Simulation summary

Calculations on S on Se's site in GeAsSe (Pnna) with r2SCAN+rVV10 with HSE06 band edges (remark: a further charge may be stable) yield an only thermodynamically stable charge state of 0.00 e.
Calculations on As incorporated on the Sb sublattice (AsSb) in rhombohedral Sb2Te3 (R-3m) with HSE (remark: this method missed its lab check) yield an only thermodynamically stable charge state of 0.00 e.
Calculations on B on In's site in In3AlAs4 (P-43m) (an ordered alloy) with HSE yield an only thermodynamically stable charge state of 0.00 e.
With r2SCAN with HSE06 band edges, we obtain for Sb incorporated on the P sublattice (SbP) in zinc-blende BP (F-43m) an only thermodynamically stable charge state of 0.00 e.
With r2SCAN with HSE06 band edges, we obtain for Sc on Al's site in zinc-blende AlAs (F-43m) an only thermodynamically stable charge state of 0.00 e.
With HSE, we obtain for P on As's site in α-As2Te3 (C2/m) (on the 4i site with 3 Te neighbours at a mean 2.67 Å) (remark: this method missed its lab check) an only thermodynamically stable charge state of 0.00 e.
With r2SCAN+rVV10 with HSE06 band edges, we obtain for S incorporated on the Se sublattice (SSe) in gamma-InSe (R3m) (Wyckoff 3a site, 3-fold coordinated by In, mean neighbour distance 2.65 Å) an only thermodynamically stable charge state of 0.00 e.
Calculations on Sc incorporated on the Ga sublattice (ScGa) in wurtzite GaN with r2SCAN with HSE06 band edges yield an only thermodynamically stable charge state of 0.00 e.
With r2SCAN with HSE06 band edges, we obtain for C incorporated on the Ge sublattice (CGe) in ordered Ge0.25Si0.75 (P-4m2) (atomically ordered alloy) (remark: this method missed its lab check) an only thermodynamically stable charge state of 0.00 e.
Calculations on a substitutional Ce impurity at the Ge site in argutite (GeO2) with HSE (remark: not checked against measurements) yield an only thermodynamically stable charge state of 0.00 e.
Calculations on Co incorporated on the Cd sublattice (CoCd) in zinc-blende CdS (F-43m) with DD-RSH-CAM (remark: this method missed its lab check) yield an only thermodynamically stable charge state of 0.00 e.
Calculations on a K interstitial defect (K_i) in Si2ON2 (Cmc21) with r2SCAN with HSE06 band edges (remark: a lower state may be missing; the carriers may be the host's own; a further charge may be stable) yield an only thermodynamically stable charge state of 1 e.
With DD-RSH-CAM, we obtain for Gd incorporated on the Ga sublattice (GdGa) in CuAu-ordered Ga0.5Al0.5As (P-4m2) (atomically ordered alloy) an only thermodynamically stable charge state of 0.00 e.
With DD-RSH-CAM, we obtain for a Na interstitial defect (Na_i) in t-HfO2 (remark: the carriers may be the host's own; a lower state may be missing; a further charge may be stable; this method missed its lab check) an only thermodynamically stable charge state of 1 e.
Calculations on Sb incorporated on the As sublattice (SbAs) in zinc-blende InAs (F-43m) with HSE (remark: this method missed its lab check) yield an only thermodynamically stable charge state of 0.00 e.
With r2SCAN with HSE06 band edges, we obtain for P incorporated on the N sublattice (PN) in hexagonal InN (remark: this method missed its lab check) an only thermodynamically stable charge state of 0.00 e.